Simulation summary

Within r²SCAN, the (110) surface plane of Mo5Ir4Rh [P4/mmm, no. 123] (5.8 Å thick film) is found to have an average nearest-neighbor distance ⟨d_NN⟩ of 2.684 Å, a film thickness t from the outermost nuclear positions of 3.843 Å and a minimum interatomic distance of 2.668 Å.

Within HSEsol, Mn2Rh3Sb [P-3m1, no. 164] is found to have an electronic density of states near the Fermi level (within about 0.2 eV) of 0.212 states/eV per atom, a near-E_F spin polarization of 71.66 % and a max. atomic spin moment m_s of 4.217 μB.

Within HSE06+D3(BJ), ordered Hf0.25Ti0.75Se2 [P-3m1, no. 164] (remark: doubtful: it includes the strain energy of another functional's geometry) is found to have an enthalpy of formation of -1.32 eV/atom.

P substituting for Se in SnGeSeTe [Cm] (1 in 9) was studied in MACE-MPA-0 (machine-learned potential) (remark: doubtful), where its substitution energy E_sub equals 1.01 eV.

Ag on the Cd site in a sheet of CdI2 (site fraction 1/16) was studied in PBEsol, where its total spin magnetic moment of the cell equals 1 μB and its max. atomic spin moment m_s equals 0.177 μB.

ordered Ni2Sn0.5Si0.5O4 [F-43m, no. 216] was studied in PBEsol, where its average volume per atom equals 10.1 Å³/atom.

Within LDA, the (100) surface of CsLi2Sb [Pmmn] (19.1 Å film) is found to have a CBM depth below vacuum of 2.29 eV.

Within r²SCAN+D3(BJ)-ATM, Li on the Pd site in Nb2Pd [P4/nmm, no. 129] (site fraction 1/8) is found to have an electronic density of states near the Fermi level (within about 0.4 eV) of 0.781 states/eV per atom.

Within HSE06, a neutral Y vacancy in Mg5LaY2 [I4/mmm] (40-atom cell, from the pure elements) (remark: doubtful: it includes the strain energy of another functional's geometry) is found to have an E_form of 1.48 eV.

The (001) surface plane of K2ZnF4 [I4/mmm, no. 139] (13.0 Å thick film) was studied in r²SCAN+D3(BJ), where its CBM depth below vacuum equals 0.53 eV.

Within optPBE-vdW, the (10-11) surface plane of Co4Pd [R-3m, no. 166] (6.6 Å thick film) is found to have an electronic density of states near the Fermi level (within about 0.2 eV) of 1.159 states/eV per atom, a near-E_F spin polarization of -72.10 % and a max. atomic spin moment m_s of 1.917 μB.

Mn4Fe8CoNi [C2, no. 5] was studied in SevenNet-0 (machine-learned potential), where its average volume per atom equals 10.8 Å³/atom.